{"formula": "rock-salt zirconium(IV) carbide", "case": "+1.12% shear strain between [110] and [001]", "xc": "GGA-PBEsol", "mean distance to the nearest neighbour [Å]": 2.334, "shortest distance from Zr to its first shell of neighbours [Å]": 2.334, "longest distance from Zr to its first shell of neighbours [Å]": 2.334}
{"formula": "ScP (scandium monophosphide)", "sg": "#225", "case": "on the lattice of ScAs", "xc": "GGA-PBEsol", "mean distance to the nearest neighbour [Å]": 2.705, "mean distance from the P site to its 6 nearest neighbours [Å]": 2.705}